Calculated properties

AlY<sub>2</sub>InN<sub>4</sub> (P-4m2)
functional: PET-OMat-S (machine-learned potential)
Hill-averaged shear modulus G<sub>H</sub>: 45.32 GPa
polycrystalline Young's modulus (Hill): 120.7 GPa
C11: 214.7 GPa
C12: 125.5 GPa
C13: 103.1 GPa
C33: 105.8 GPa

Ba2EuBr6 (P42/mnm)
functional: PBE+U
V/N: 44.4 Å3/atom

CaMgTa2N4 (I-4m2)
functional: PBE
formation energy: -1.04 eV per atom

W
functional: revPBE
density of states at the Fermi energy: 0.429 states/eV per atom
average Fermi velocity: 8.041 10⁵ m/s
Hill-averaged shear modulus G<sub>H</sub>: 144.8 GPa
polycrystalline Young's modulus (Hill): 374.0 GPa
C11: 506.9 GPa
C12: 194.7 GPa
lab value: shear modulus 151.4 GPa (single crystal, 298 K, same in all directions), Young's modulus 400 GPa (bcc), C11 523 GPa (cubic, single crystal, 298 K, adiabatic), C12 204.5 GPa (single crystal, 298 K)